Simulation summary

Bi3Cs3SSe3Te2 (Cm)
functional: optB88-vdW
remark: doubtful
orientationally averaged effective hole mass (harmonic average): 0.879 mₑ

HfSe12Sn5 (C2)
functional: PBEsol
orientationally averaged effective hole mass (harmonic average): 1.453 mₑ
highest Gamma-point phonon wavenumber of the calculated cell: 260.9 cm^-1

AlGa2P2Sb (Cm)
functional: r2SCAN
remark: doubtful
orientationally averaged effective hole mass (harmonic average): 0.214 mₑ

BMg2N3Zn (P63/mmc)
functional: GAM
orientationally averaged effective hole mass (harmonic average): 0.475 mₑ
arithmetic mean of the Voigt and Reuss shear moduli: 48.90 GPa
aggregate Young's modulus Y (VRH): 126.6 GPa
elastic stiffness coefficient c11: 176.7 GPa
elastic stiffness coefficient c12: 75.45 GPa

Nb3O6Zr (R-3)
functional: r2SCAN
orientationally averaged effective hole mass (harmonic average): 2.685 mₑ

KMg4P3 (P4/mmm)
functional: PBEsol
remark: doubtful
orientationally averaged effective hole mass (harmonic average): 0.738 mₑ

CaMgSe2 (R3m)
functional: vdW-DF-C09
orientationally averaged effective hole mass (harmonic average): 0.376 mₑ
structural energy difference relative to the R-3m form: 79.03 meV/atom

AsBrSe (P21/m)
functional: TASK
orientationally averaged effective hole mass (harmonic average): 1.150 mₑ

Cl6INa (R-3)
functional: r2SCAN
orientationally averaged effective hole mass (harmonic average): 4.007 mₑ
arithmetic mean of the Voigt and Reuss shear moduli: 6.80 GPa
aggregate Young's modulus Y (VRH): 17.33 GPa
elastic stiffness coefficient c11: 21.37 GPa
elastic stiffness coefficient c12: 6.77 GPa

BeHgS3Te2Zn3 (Cm)
functional: r2SCAN
orientationally averaged effective hole mass (harmonic average): 0.412 mₑ

ZnTl2Cl2 (I4/mmm)
functional: r2SCAN
remark: doubtful
orientationally averaged effective hole mass (harmonic average): 0.780 mₑ

Cs4RbCuO2Te (P4/mmm)
functional: mBEEF
remark: doubtful
orientationally averaged effective hole mass (harmonic average): 2.535 mₑ

InNaTe2 (P-3m1)
functional: r2SCAN
orientationally averaged effective hole mass (harmonic average): 0.413 mₑ

AgBa4C2LiO10 (I-42m)
functional: PBEsol
remark: doubtful
orientationally averaged effective hole mass (harmonic average): 1.922 mₑ

YTi2TaO8 (I-4m2)
functional: r2SCAN
orientationally averaged effective hole mass (harmonic average): 5.160 mₑ

AlCuS4Zn2 (I-4)
functional: r2SCAN+D4
orientationally averaged effective hole mass (harmonic average): 0.685 mₑ

Hg3STe3Zn (Amm2)
functional: HISS
orientationally averaged effective hole mass (harmonic average): 0.127 mₑ

BaH8PdPtSr (Cm)
functional: PBEsol
orientationally averaged effective hole mass (harmonic average): 0.483 mₑ
arithmetic mean of the Voigt and Reuss shear moduli: 16.81 GPa
aggregate Young's modulus Y (VRH): 44.06 GPa
highest Gamma-point phonon wavenumber of the calculated cell: 2082 cm^-1
excess enthalpy over a mechanical mixture of C2/m Ba2PdPtH8 and C2/m Sr2PdPtH8: 1.600 meV/atom
Hill-averaged Poisson ratio: 0.311

Ca6Bi3IBr2 (C2/m)
functional: r2SCAN
orientationally averaged effective hole mass (harmonic average): 0.415 mₑ

NaRhSe2 (R-3m)
functional: rev-vdW-DF2
orientationally averaged effective hole mass (harmonic average): 1.586 mₑ

Tl2PbBr2I2 (C2/m)
functional: LDA
remark: doubtful
orientationally averaged effective hole mass (harmonic average): 1.071 mₑ

TiGe2O6 (P-31m)
functional: LDA
orientationally averaged effective hole mass (harmonic average): 1.006 mₑ

As2BrCISr2 (Cm)
functional: TASK
orientationally averaged effective hole mass (harmonic average): 0.588 mₑ

Ag3Bi2O6Tl (C2/m)
functional: r2SCAN
orientationally averaged effective hole mass (harmonic average): 1.648 mₑ
highest Gamma-point phonon wavenumber of the calculated cell: 545.6 cm^-1